Calculated properties

DFT-PBEsol run on Al3P2As(010) in Imm2, No. 44, slab thickness = 17.6 Å finished: mean distance to the closest neighbouring atom = 2.368 Å, z_max − z_min of the slab's atomic positions = 16.05 Å, shortest interatomic distance = 2.329 Å
DFT-PBEsol run on Al5Ni4Co(110) in P4/mmm, No. 123, slab thickness = 8.0 Å finished: mean distance to the closest neighbouring atom = 2.419 Å, z_max − z_min of the slab's atomic positions = 6.264 Å, shortest interatomic distance = 2.363 Å
DFT-r2SCAN run on NbW3 in Cmmm, (010) surface, 9.0 Å film finished: mean distance to the closest neighbouring atom = 2.714 Å, z_max − z_min of the slab's atomic positions = 6.889 Å, shortest interatomic distance = 2.681 Å
DFT-PBEsol run on GaScAlYN4 in Cm, No. 8 (remark: doubtful) finished: mean distance to the closest neighbouring atom = 2.038 Å, a-axis lattice constant = 10.79 Å
DFT-PBE run on Ti5C2N3(100) in C2/m, No. 12, slab thickness = 4.4 Å finished: mean distance to the closest neighbouring atom = 1.951 Å, z_max − z_min of the slab's atomic positions = 3.384 Å, shortest interatomic distance = 1.906 Å
DFT-PBEsol run on rock salt InN(001), slab thickness = 7.0 Å finished: mean distance to the closest neighbouring atom = 2.302 Å, z_max − z_min of the slab's atomic positions = 4.612 Å, shortest interatomic distance = 2.298 Å
DFT-PBE run on PtRb2S2(100) in Immm, No. 71, slab thickness = 5.5 Å finished: mean distance to the closest neighbouring atom = 2.685 Å, z_max − z_min of the slab's atomic positions = 4.451 Å, shortest interatomic distance = 2.272 Å
DFT-PBE run on Al5PAs3Sb(11-20) in R3m, No. 160, slab thickness = 8.2 Å finished: mean distance to the closest neighbouring atom = 2.452 Å, z_max − z_min of the slab's atomic positions = 7.388 Å, shortest interatomic distance = 2.335 Å